Computed values

Within DFT-r2SCAN, K2Ti5N7 [R-3m] is found to have a formation energy of -1.5 eV per atom. Within r²SCAN+rVV10, rhombohedral Ta₂WMo₂O₁₄ [#166] is found to have a formation energy of -2.5 eV per atom.